LDA gives ZrHfLa2O7 [Cm] (remark: doubtful: it includes the strain energy of another functional's geometry) an alloy formation enthalpy from the C2/m parent compounds La2Zr2O7 and La2Hf2O7 of -0.057 meV atom⁻¹.